{"formula": "trigonal Co-Au-Ag-Sn compound CoAuAgSn2 (11-20)", "sg": "P3m1, no. 156", "case": "d_slab = 8.7 Å", "xc": "GGA-PBEsol", "remark": "doubtful: the cells may differ in a second way, such as a distortion that only some of them made, so their differences needn't come from the stated change", "γ_surf [J/m²]": 0.71}
{"formula": "orthorhombic BaSn2F5I", "sg": "Pmma, no. 51", "case": "neutral Ba vacancy (V(Ba)), periodic cell with 36 atoms", "xc": "optPBE-vdW", "remark": "doubtful: the moment doesn't fit the electron count, so bands are partly filled on this k-mesh", "total magnetization of the cell [Bohr magnetons]": 1.209, "maximum site-projected spin moment [Bohr magnetons]": 0.155}
{"formula": "monoclinic Hg2MgBe2Se3Te2", "sg": "Cm, no. 8", "xc": "mTASK", "strong-absorption onset (α = 10 μm⁻¹) [eV]": 2.738, "power reflection coefficient at 589 nm [%]": 22.18, "real part of the complex refractive index at 589 nm": 2.768, "extinction coefficient at 589 nm": 0.173, "real part of the complex refractive index at 193 nm": 2.736, "extinction coefficient at 193 nm": 0.937}
{"formula": "BiAlTe3", "sg": "P21/m", "case": "(010) surface, 4.1 Å film", "xc": "MS0", "VBM depth below vacuum [eV]": 5.63}